Compound & Space group & System & Theory & Remark & Result \\
\hline
Sn$_4$As$_3$ & R-3m & neutral interstitial tin, 28 atoms per supercell & optB88-vdW & doubtful & near-Fermi-level density of states (DOS, window half-width ≈ 0.4 eV) 0.299 states/eV per atom \\
HfTi$_3$Si$_8$ & C2 & arsenic at the silicon position (next to 2 Si and 4 Ti), 1 of 24 replaced & r²SCAN & - & near-Fermi-level density of states (DOS, window half-width ≈ 0.4 eV) 0.303 states/eV per atom \\
Sn$_2$S$_2$SeTe & P3m1 & bismuth at the tin position (next to 3 Se and 3 Te), ε$_{biaxial}$ = -0.75%, strain plane (0001) in the ordered-cell basis, Bi doping level 25% & PBE+D3(BJ) & - & near-Fermi-level density of states (DOS, window half-width ≈ 0.4 eV) 0.308 states/eV per atom \\
TiNbO$_4$ & P-42$_1$m & neutral titanium-on-niobium antisite defect, 24 atoms per supercell & GGA-PBE & doubtful & near-Fermi-level density of states (DOS, window half-width ≈ 0.4 eV) 0.454 states/eV per atom \\
alpha-tin monoxide & - & nitrogen at the oxygen position, 12.5% N doping & r²SCAN & - & near-Fermi-level density of states (DOS, window half-width ≈ 0.4 eV) 0.102 states/eV per atom \\
Ti3HfCN3 & P4/mmm & neutral Ti vacancy (next to 6 N), 32-atom cell & GGA-PBE & - & near-Fermi-level density of states (DOS, window half-width ≈ 0.4 eV) 0.339 states/eV per atom \\
Ta$_2$NbVSe$_{16}$ & I422 & - & r²SCAN & - & near-Fermi-level density of states (DOS, window half-width ≈ 0.4 eV) 0.192 states/eV per atom; electron spin polarization in an energy window around E$_F$ 18.00 %; largest on-site spin moment 1.189 μ_B \\
Ba$_3$N & P6$_3$/mcm & calcium at the barium position, 5.56% Ca doping & GGA-PBE & - & near-Fermi-level density of states (DOS, window half-width ≈ 0.4 eV) 0.878 states/eV per atom \\
Ag & Fm-3m & - & optB88-vdW & doubtful & near-Fermi-level density of states (DOS, window half-width ≈ 0.4 eV) 0.325 states/eV per atom \\
VRu2Fe & Fm-3m & Ta substituting for V, 25% Ta & GGA-PBEsol & - & near-Fermi-level density of states (DOS, window half-width ≈ 0.4 eV) 0.922 states/eV per atom; electron spin polarization in an energy window around E$_F$ -16.58 %; total magnetic moment per cell 17.08 μ_B; largest on-site spin moment 2.986 μ_B \\
TiMoN & P3m1 & neutral N vacancy, 27-atom cell & r²SCAN & - & near-Fermi-level density of states (DOS, window half-width ≈ 0.4 eV) 0.519 states/eV per atom \\
V$_2$SbTeS & P2$_1$/m & - & GGA-PBE & - & near-Fermi-level density of states (DOS, window half-width ≈ 0.4 eV) 0.621 states/eV per atom \\
tungsten & Im-3m & - & GGA-PBE & - & near-Fermi-level density of states (DOS, window half-width ≈ 0.4 eV) 0.481 states/eV per atom \\
SnSiGe$_2$S$_4$Se$_4$ & Pm & neutral vacancy on the sulfur sublattice (next to 1 Ge and 2 Si), 24 atoms per supercell & r2SCAN+rVV10 & doubtful & near-Fermi-level density of states (DOS, window half-width ≈ 0.4 eV) 0.090 states/eV per atom \\
tetragonal Pt$_3$Al & P4/mbm & - & GGA-PBEsol & - & near-Fermi-level density of states (DOS, window half-width ≈ 0.4 eV) 0.528 states/eV per atom \\
VMo3Te5S3 & Pm & - & r2SCAN+rVV10+SOC & - & near-Fermi-level density of states (DOS, window half-width ≈ 0.4 eV) 0.399 states/eV per atom \\
Sn$_2$GeSi$_5$ & R3m & neutral vacancy on the silicon sublattice (next to 4 Sn), 32 atoms per supercell & GGA-PBE & - & near-Fermi-level density of states (DOS, window half-width ≈ 0.4 eV) 0.187 states/eV per atom \\
CaF2-type cobalt disilicide & - & gallium at the silicon position, 1 of 16 replaced & GGA-PBE & - & near-Fermi-level density of states (DOS, window half-width ≈ 0.4 eV) 0.395 states/eV per atom \\
Nb$_2$WCrN$_2$ & P4mm & neutral niobium-on-tungsten antisite defect, 24 atoms per supercell & r²SCAN & - & near-Fermi-level density of states (DOS, window half-width ≈ 0.4 eV) 0.321 states/eV per atom \\
HfRhGe & P-62m & - & vdW-DF-cx & - & near-Fermi-level density of states (DOS, window half-width ≈ 0.4 eV) 0.584 states/eV per atom \\
Co$_3$RhAl$_4$ & Im-3m & - & PW91 & - & near-Fermi-level density of states (DOS, window half-width ≈ 0.4 eV) 0.425 states/eV per atom \\
La$_2$AgCuSb$_4$ & P-4m2 & - & GGA-PBEsol & doubtful & near-Fermi-level density of states (DOS, window half-width ≈ 0.4 eV) 0.302 states/eV per atom \\
delta-titanium hydride & - & hafnium at the titanium position, 1 of 16 replaced & r²SCAN & - & near-Fermi-level density of states (DOS, window half-width ≈ 0.4 eV) 0.447 states/eV per atom \\
TiReSi & P31m & vanadium at the rhenium position, 1 of 9 replaced & AM05 & - & near-Fermi-level density of states (DOS, window half-width ≈ 0.4 eV) 0.424 states/eV per atom \\